Calculated properties

1. single zinc adatom on a bare TiC(100) surface: RPBE (remark: the same calculation in r2SCAN+rVV10 missed its lab check on barriers; the search for paths was incomplete) minimum activation energy for surface diffusion by hopping 0.040 eV
2. a single Al adatom on monolayer MoTe2: PBEsol (remark: the same calculation in r2SCAN+rVV10 missed its lab check on barriers; the program warned about an electronic state) minimum activation energy for surface diffusion by hopping 0.247 eV